Simulation summary

Ag3AuIn4O8 (R-3m) was studied in HSE06, where its calculated electronic band gap equals 1.73 eV.
A sheet of monoclinic RhNbSe₂Te₂ (Pm, no. 6) (1-layer slab) was studied in rev-vdW-DF2 (remark: doubtful), where its ionization energy equals 5.25 eV.
Substitutional As on the Te site (site 2 of 4) in trigonal Cd₅ZnSe₂Te₄ (P3m1, no. 156) (1-in-16 replacement) was studied in r²SCAN (remark: doubtful), where its net spin magnetization integrated over the cell equals 0.489 Bohr magnetons and its maximum local spin moment equals 0.093 Bohr magnetons.
the (110) tetragonal Ru₄Ir₄Co surface (I4/mmm, no. 139) (11.3 Å thick layer) was studied in r²SCAN, where its calculated electronic band gap equals 0.00 eV.
the (001) orthorhombic AgNO₃ surface (P2₁2₁2, no. 18) (10.2 Å thick layer) was studied in PBEsol, where its calculated electronic band gap equals 2.01 eV.
Substitutional Pd on the Nb site in trigonal NbS (P-3m1, no. 164) (1-in-18 replacement) was studied in rev-vdW-DF2 (remark: doubtful: it includes the strain energy of another functional's geometry), where its substitution energy equals 1.20 eV.
Within OFR2, Au substituting for Pd in TaPd2 (Immm) (1 in 18) is found to have a N(E) within ~0.4 eV of EF of 0.577 states/eV per atom.
Within EV93, the (11-20) hexagonal Tl₃OAt surface (P6₃/mmc, no. 194) (10.8 Å thick layer) is found to have a calculated electronic band gap of 1.74 eV.